| crystal | symmetry | functional | remark | formation energy [eV/atom] |
|---|---|---|---|---|
| ordered TiS1.5Se0.5 | P3m1 | LAK | doubtful: it includes the strain energy of another functional's geometry | -1.23 |
| CoNiSi2 | Pmn21 | BLYP | - | -0.33 |
| KSrBr3 | P4/mbm | DFT (PBE) | - | -2.04 |
| InB3N4 | Imm2 | PET-MAD-S 1.6 (machine-learned potential) | doubtful: it includes the strain energy of another functional's geometry | -0.20 |
| GaB2N3 | P3m1 | MACE-MPA-0 (machine-learned potential) | - | -0.63 |
| LaLuO3 | P3m1 | MS2 | doubtful: it includes the strain energy of another functional's geometry | -3.43 |
| Ca8ZnCdO10 | R-3m | DFT (PBE) | - | -2.60 |
| Ga4B2N3Sb3 | Cm | DFT (r2SCAN) | - | 0.06 |